Simulation summary

According to transition-state theory on rev-vdW-DF2//r2SCAN+rVV10, the reaction SiH2Cl2(g) → SiH2Cl* + Cl* (dissociative adsorption) at two neighbouring rebonded atoms at a step's foot (bare Ge and bare Ge) on H-covered Si(001)-(2×1) with rebonded SB step edges, apart from the reacting sites (surface supercell of 4.73 nm²) (remark: r2SCAN+rVV10 missed its lab check on barriers) has a log10 of the rate constant of crossing the barrier in s⁻¹ (from the adsorbed state, 800 °C) of 10.7 and a log10 of the rate constant of crossing the barrier in s⁻¹ (from the adsorbed state, 1000 °C) of 10.9.